DFT (r2SCAN) predicts that Mg3BeS2Se2 (R3m) (remark: without LO-TO splitting) has a highest phonon wavenumber at q = 0 (without LO–TO splitting) of 604 cm^-1.